{"compound": "ferroelectric LiTaO3", "space_group": "#161", "system": "Fe_{i}", "method": "r²SCAN", "Q_Bader(Fe), q = +6 [e]": 1.96, "Q_Bader(Fe), q = 0 [e]": 0.89, "Q_Bader(Fe), q = -2 [e]": 0.12}